Simulation summary

Al₄Pd₃Y₂Mg in #115, Cu replacing Pd (CuPd) (8-fold site), sublattice concentration 1/12
functional: r2SCAN+SOC
density of states within about 0.4 eV of the Fermi level: 0.548 states/eV per atom

fluorite-type Sn₂Pt, Ta replacing Sn (TaSn), sublattice concentration 1/16
functional: HSE06
density of states within about 0.4 eV of the Fermi level: 0.306 states/eV per atom